Simulation summary

formula; space group; system; theory; remark; result
the aqueous equilibrium [VO2Cl(OH)]⁻ ⇌ [VO3Cl]²⁻ + H⁺; -; -; r2SCAN-D4/SMD//B3LYP-D4 with 12 explicit outer waters; "the same calculation in ωB97M-V/SMD missed its lab check; the method's mean absolute error on like measurements is 2.6 log units"; pK_a at 25 °C 5.6
cubic NiSi2; Fm-3m; freestanding (111) thin film (t = 1.24 nm), slab of 12 atomic layers cleaved to leave Si 0.78 Å above the underlying Ni plane on each face, upper face carrying an ordered array of 8 F adatoms per nm²; PBEsol on rescaled r2SCAN geometries; -; density of states at the Fermi energy per conductor atom 0.238 states/(eV atom)
Nb; Im-3m; free-standing 0.47 nm thick (110) film, 2 atomic layers, 300 K, current along [001]; RPBE on rescaled r2SCAN geometries; not checked against measurements; "ballistic conductance per unit width at E − E_F = -0.2 eV 12.5 G₀/nm; ballistic conductance per unit width at E − E_F = -0.1 eV 12.8 G₀/nm; ballistic conductance per unit width at E − E_F = +0.1 eV 11.5 G₀/nm; ballistic conductance per unit width at E − E_F = +0.2 eV 10.8 G₀/nm"
Pt2Si; I4/mmm; (213) surface, outer planes as cut: Pt/Pt/Si/Pt at depths of 0.0/0.7/1.0/1.3 Å, axes: 4.0 × 4.0 × 6.0 Å; RPBE//rev-vdW-DF2; not checked against measurements; surface energy per unit area (at mid-range chemical potentials) 1.6 J m-2
orthorhombic Si2N2O; Cmc2_1; B–O complex (B_Si–O_N), charge 0, atom: B with 1 O at 1.38 Å and 2 N at 1.47 to 1.50 Å, part of the defect; r2SCAN; -; QTAIM atomic charge of B in the ground state 2.29 e
the gas-phase reaction Cu(iPr-amd) → Cu + iPr-amd; -; iPr-amd: N,N'-diisopropylacetamidinato; a collision-limit estimate on r2SCAN-D4//PBE0-D3(BJ); not checked against measurements; "log10 of the upper limit to the high-pressure-limit rate constant (s⁻¹) at 200 °C -11.9; log10 of the upper limit to the high-pressure-limit rate constant (s⁻¹) at 300 °C -6.9; log10 of the upper limit to the high-pressure-limit rate constant (s⁻¹) at 400 °C -3.3"
amorphous Ga-Zn-O with Ga:Zn = 1:1; -; "Ga atom (bonded to 4 O; 3.16 Å from the defect) at an O vacancy holding one H (charge -1; as H on metal; the missing O was bonded to 2 Ga and 2 Zn; nearest metals Ga at 1.5 Å, Ga at 1.6 Å, Zn at 1.9 Å, Zn at 2.4 Å and Zn at 2.9 Å)"; HSE06 on r2SCAN geometries; "such values missed their lab check; a learned potential made the glass; metals trap two of the electrons, and in HSE06 such forms are almost never as stable as charge +1"; ⁷¹Ga quadrupole coupling C_Q (eQV_zz/h) 22.5 MHz
amorphous In-Zn-O with In:Zn = 1:2; -; "H atom (of a hydroxyl; nearest O at 1.007 and 1.55 Å; its O has Zn at 1.90 Å (which has 4 O), Zn at 2.05 Å (4 O)) at interstitial H (charge -1; as a hydroxyl; nearest metals Zn at 2.3 Å, Zn at 2.4 Å, Zn at 2.5 Å, In at 2.8 Å and Zn at 3.0 Å)"; HSE06 on r2SCAN geometries; "such values missed their lab check, which had only other elements; a learned potential made the glass; metals trap two of the electrons, and in HSE06 such forms are almost never as stable as charge +1"; "²H quadrupole coupling constant C_Q 0.174 MHz; EFG tensor asymmetry 0.09"
polar orthorhombic (Pca21) Hf0.5Zr0.5O2 with Y on 6.25% of the cation sites and Ta on 6.25% of the cation sites; -; coherently strained (001) film, -2% biaxial, disorder represented by one Hf14Zr14Y2Ta2O64 quasirandom cell, single ferroelectric domain, 1-axis long, 3-axis parallel to the fluorite-referenced polarization; LDA; not checked against measurements; "piezoelectric stress constant e33 -1.07 C m⁻²; piezoelectric stress constant e31 -0.68 C m⁻²; piezoelectric stress constant e32 -1.57 C m⁻²; piezoelectric stress constant e15 0.03 C m⁻²; piezoelectric stress constant e24 0.92 C m⁻²"
the aqueous equilibrium [Cu(H2O)6]²⁺ + NH2OH ⇌ [Cu(NH2OH)(H2O)5]²⁺ + H2O; -; ligand, in any protonation state: hydroxylamine; LC-ωPBE-D3(BJ)/SMD//B3LYP-D4 with no outer waters; "the same calculation in ωB97M-V/SMD missed its lab check; the method's mean absolute error on like measurements is 8.8 log units"; base-10 logarithm of the binding constant K at 25 °C 6.5
gaseous Se2; -; name: diselenium; ωB97M-V without VV10//ωB97X-D3(BJ); -; dipole moment 0.00 D
the reaction Ni(CH2CHCH2)2* → Ni(CH2CHCH2)(CH2CHCH)* + H* on Ni(111); -; -; RPBE//rev-vdW-DF2; it probably has a faster way to split; "reaction barrier measured from the adsorbed reactant 0.60 eV; transition-state energy relative to the gas-phase reactant 0.57 eV"
5-layer stack of MoS2 in AbA BaB CbC BcB CbC stacking; -; bottom-up stacking notation, uppercase anions; r2SCAN+rVV10; not checked against measurements; calculated band gap E_g 1.1 eV
cubic InAs; F-43m; substitutional Sb on the In sublattice at an anti-phase boundary on (110), after a lateral shift from the ideal structure, charge state 0; r2SCAN; "not checked against measurements; the reference site may not be converged"; segregation energy at the site closest to the fault plane (negative = bound) -0.327 eV
amorphous In-Ga-O with In:Ga = 3:1; -; "In atom (with a share of the trapped electrons; neighbours O at 2.12, 2.16, 2.17, 2.20 and 2.47 Å; nearest metal Ga at 2.77 Å; 3.69 Å from the defect) at an O vacancy holding one H (charge -1; as H on metal; the missing O was bonded to 3 In and 1 Ga; nearest metals In at 2.1 Å, Ga at 2.2 Å, In at 2.5 Å, In at 2.7 Å and In at 3.7 Å)"; r2SCAN; "not checked against measurements; a learned potential made the glass; it may ionize in a larger cell; metals trap two of the electrons, and in HSE06 such forms are almost never as stable as charge +1; without the cell's charged background, about 0.2 eV higher per unit of positive charge; with the core hole its sign may differ"; "initial-state ΔBE(In 1s) vs. the In mean in the defect-free film -0.15 eV; defect-induced initial-state shift in the In 1s binding energy of the same atom -0.22 eV"
hexagonal Ti; P6_3/mmc; N atoms dispersed at random in the lattice interstices, defect-to-lattice-site ratio 12.0:100; LDA on PBEsol geometries; -; density of states at the Fermi level 0.79 states/(eV atom)